First-principles data

Task: estimate the r2SCAN+rVV10 result for the (1 0 0) surface of Sm$_{5}$In$_{2}$Te$_{2}$ (Cmce).
Answer: surface energy 0.6 J m⁻²

Task: estimate the r2SCAN result for the (10$\bar{1}$2) surface of Y$_{9}$Ga$_{5}$S$_{21}$ (P6$_{3}$) (remark: perhaps lowered by a distortion).
Answer: surface energy 0.7 J m⁻²

Task: estimate the r2SCAN+rVV10 result for the (1 0 $\bar{1}$) surface of CsGaP (C2/m) (remark: perhaps lowered by a distortion).
Answer: surface energy 0.2 J m⁻²

Task: estimate the r2SCAN result for the (1 1 2) surface of Zr$_{2}$Cu$_{2}$Si$_{3}$ (P4/nmm).
Answer: surface energy 1.6 J m⁻²

Q: What does PBEsol give for the (001) surface of Cr3Ni12Zn (P4/mmm)?
A: The surface energy is 2.3 J m⁻².

Q: What does RPBE give for the (0 1 0) surface of Cd$_{2}$InBi$_{5}$ (Cm)?
A: The surface energy is 0.2 J m⁻².

Task: estimate the r2SCAN result for the (1 1 1) surface of ScMnPt$_{6}$ (Fm$\bar{3}$m).
Answer: surface energy 1.8 J m⁻²

Q: What does r2SCAN give for the (0 1 0) surface of NaNbO$_{3}$ (Pna2$_{1}$)?
A: The surface energy is 1.1 J m⁻².

Q: What does r2SCAN+rVV10 give for the (1 0 0) surface of In$_{8}$As$_{7}$P (F$\bar{4}$3m)?
A: The surface energy is 0.9 J m⁻².

Task: estimate the r2SCAN+rVV10 result for the (10$\bar{1}$4) surface of Y$_{2}$CS (R$\bar{3}$m).
Answer: surface energy 1.1 J m⁻²

Task: estimate the r2SCAN result for the (1 0 0) surface of Th$_{3}$ScN (Pm$\bar{3}$m).
Answer: surface energy 1.2 J m⁻²

Q: What does r2SCAN give for the (2 1 0) surface of TiV$_{4}$W (F$\bar{4}$3m)?
A: The surface energy is 2.8 J m⁻².

Task: estimate the r2SCAN+rVV10 result for the (1 0 1) surface of ThMo$_{2}$Ge$_{2}$C (P4/mmm).
Answer: surface energy 2.0 J m⁻²

Q: What does r2SCAN give for the (1 0 0) surface of Zn$_{8}$Se$_{7}$S (F$\bar{4}$3m)?
A: The surface energy is 0.6 J m⁻².

Q: What does r2SCAN give for the (1 1 2) surface of NbNiAs (Pnma) (NM calculation)?
A: The surface energy is 1.4 J m⁻².

Q: What does r2SCAN+rVV10 give for the (1 0 0) surface of α-P$_{4}$S$_{3}$ (Pnma)?
A: The surface energy is 0.1 J m⁻².

Task: estimate the r2SCAN result for the (1 1 0) surface of Ag$_{16}$GaAl$_{15}$Te$_{8}$Se$_{24}$ (P1).
Answer: surface energy 0.4 J m⁻²

Q: What does r2SCAN give for the (0 2 1) surface of La$_{24}$In$_{7}$AlO$_{48}$ (Cm)?
A: The surface energy is 0.8 J m⁻².

Q: What does r2SCAN give for the (1 1 1) surface of Ti$_{3}$Si$_{2}$ (P4/mbm)?
A: The surface energy is 2.3 J m⁻².

Q: What does r2SCAN give for the (3 3 1) surface of C15 YAl$_{2}$?
A: The surface energy is 1.4 J m⁻².

Q: What does r2SCAN+rVV10 give for the (1 1 0) surface of chalcopyrite AgGaS$_{2}$ (I$\bar{4}$2d)?
A: The surface energy is 0.6 J m⁻².

Q: What does r2SCAN give for the (114) surface of BeZnGe2As4 (I-4) (remark: may be polar)?
A: The surface energy is 0.9 J m⁻².

Task: estimate the r2SCAN result for the (1 1 0) surface of Ni$_{7}$Si (Fm$\bar{3}$m).
Answer: surface energy 2.4 J m⁻²

Q: What does r2SCAN+rVV10 give for the (010) surface of InBF4 (Pnma)?
A: The surface energy is 0.2 J m⁻².